DFT results

Task: estimate the LDA result for CaZnO2 (calcium zinc oxide) (P-4m2, No. 115).
Answer: directionally averaged hole effective mass (harmonic mean) 3.320 m0

Task: estimate the r2SCAN result for GaAlIn2Sb4 (gallium aluminum indium antimonide) (Cm, No. 8).
Answer: directionally averaged hole effective mass (harmonic mean) 0.072 m0

Q: What does LDA (VWN) give for CsLi2P (cesium lithium phosphide) (R-3m, No. 166)?
A: The directionally averaged hole effective mass (harmonic mean) is 0.429 m0.

Task: estimate the mBJ result for PdPtTe2O6 (P-1).
Answer: directionally averaged hole effective mass (harmonic mean) 1.698 m0

Task: estimate the PBEsol result for MgZnCdHgSe4 (I-4, No. 82).
Answer: directionally averaged hole effective mass (harmonic mean) 0.183 m0, Hill-averaged shear modulus G_H 17.22 GPa, E_VRH 46.65 GPa, highest zone-center phonon frequency of the computed cell 272.8 1/cm, excess enthalpy over a mechanical mixture of I-42m Mg2CdHgSe4 and I-42m Zn2CdHgSe4 0.414 meV per atom and isotropic Poisson ratio (VRH) 0.354

Task: estimate the PBEsol result for Na2CdPbS2Se2 (Fmm2, No. 42) (remark: doubtful: the gap is so narrow that the bands may be inverted).
Answer: directionally averaged hole effective mass (harmonic mean) 1.287 m0

Q: What does SCAN+rVV10 give for MgGe2I6 (C2/m) (remark: doubtful)?
A: The directionally averaged hole effective mass (harmonic mean) is 0.877 m0.

Q: What does r2SCAN give for Ag2Al2Se3S (C2) (remark: doubtful)?
A: The directionally averaged hole effective mass (harmonic mean) is 0.590 m0.

Q: What does PBEsol give for RbCa2TaO5 (rubidium calcium tantalum oxide) (Immm, No. 71) (remark: doubtful)?
A: The directionally averaged hole effective mass (harmonic mean) is 1.990 m0.

Task: estimate the HSE12 result for NaPtPS4 (I4/mcm, No. 140).
Answer: directionally averaged hole effective mass (harmonic mean) 1.348 m0

Task: estimate the optB88-vdW result for KNaMg2As2 (P4mm) (remark: doubtful).
Answer: directionally averaged hole effective mass (harmonic mean) 0.322 m0

Q: What does r2SCAN give for Ba3SiSe3SO (Cm, No. 8) (remark: doubtful)?
A: The directionally averaged hole effective mass (harmonic mean) is 0.820 m0.